First-principles data

TlScSe2 [R-3m], temperature: 900, bands: hse06, carriers: electrons, doping: 19 by AMSET without the carriers' screening of phonons (r²SCAN's bands fitted to HSE06's, with spin-orbit coupling) => AMSET-calculated electron mobility μ_e at 900 K 4 cm²/Vs, μ_e (AMSET, 900 K, second-best axis) 5 cm²/Vs, Fröhlich scattering fraction for electrons in the impurity-free crystal at 900 K 95 %, polar optical phonon scattering rate of electrons in the pure crystal at 900 K 423.1 per ps, μ_n from AMSET at 900 K and 10¹⁹ electrons/cm³ 4 cm²/Vs, electrical conductivity σ calculated with AMSET for 10¹⁹ cm⁻³ electron doping at 900 K 7 S/cm